Computed values

HfSiO4 (space group Cmmm), (010) surface, 6.6 Å film / DFT (PBEsol) / ionization potential: 7.3 eV
boron monophosphide (space group P$\bar{6}$m2, hexagonal), atomically thin sheet, 2-layer slab / LAK (remark: doubtful) / ionization potential: 5.4 eV